With DFT (PBEsol), we obtain for ordered SnSe0.5S1.5 (No. 166) ((0001) biaxial strain, ε = +1.2%) an E_strain of 1.826 meV per atom and a direction-averaged in-plane stress σ_ip (positive for tension) of 0.995 GPa.
With MACE-MPA-0 (machine-learned potential), we obtain for NaLi2Sb (sodium lithium antimonide) (No. 160) (remark: without LO-TO splitting) a highest phonon wavenumber at q = 0 (without LO–TO splitting) of 394 cm^-1.
Calculations on SnMoS4 (tin molybdenum sulfide) (No. 160) with vdW-DF3-opt1 yield a volume of 19.8 Å³ per atom.
With HSE06+D3(BJ), we obtain for Ga4Se3S (P63mc) (-1.2% biaxial strain in the (0001) plane) a calculated energy band gap of 1.89 eV.
Calculations on PbHg2ZnS4 (lead mercury zinc sulfide) (No. 25) with optB88-vdW (remark: doubtful) yield a harmonic average of the effective mass of holes over crystal directions of 0.706 m0.
Calculations on CdSiF6 (No. 148) with SevenNet-0 (machine-learned potential) yield a volume of 13.6 Å³ per atom.
Calculations on BeZn3SeTe3 (Amm2) with r2SCAN meta-GGA yield a m_e* of 0.15 m0.
Calculations on the Ta-Nb-W-Mo compound TaNbW8Mo2 (No. 2) with r2SCAN meta-GGA yield a volume of 16.1 Å³ per atom.
With DFT (PBEsol), we obtain for Ga3AlSb2P2 (No. 35) (remark: doubtful: the gap is so narrow that the bands may be inverted) a harmonic average of the effective mass of holes over crystal directions of 0.114 m0.
Calculations on V4IrAu (P4/mmm) with DFT (PBEsol) yield an electronic density of states near the Fermi level (within about 0.2 eV) of 1.541 states/eV per atom, an elastic stiffness coefficient c11 of 245.8 GPa, an elastic stiffness coefficient c12 of 250.7 GPa, an elastic stiffness coefficient c13 of 190.7 GPa, an elastic stiffness coefficient c33 of 262.4 GPa and an elastic stiffness coefficient c44 of 67.40 GPa.
Calculations on Ag2MgGeS2Se2 (No. 42) with PET-OMAD-S (machine-learned potential) yield a volume of 23.4 Å³ per atom.
Calculations on MgCd3Hg2Se2Te4 (No. 1) with HSE06 hybrid DFT yield a calculated energy band gap of 1.13 eV.